First-principles data

Within DFT-LDA, rhombohedral CuFe3O6 in R3 (compare: mixture) is found to have a volume in LDA of 8.46 Å³ per atom, a formation energy in LDA of -1.377 eV per atom and a largest moment on an atom in LDA of 1.27 μB.